1. TiTa2Ru6Al3 (No. 164), neutral vacancy on the ruthenium sublattice (next to 4 Al, 1 Ta and 3 Ti), 36-atom cell: PBEsol average DOS within approximately ±0.4 eV of the Fermi level 0.435 states/eV per atom
2. Fe4PdNi5 (1 1 0) surface (No. 47), 4.1 Å film: HSE03 E_vac − E_F 4.6 eV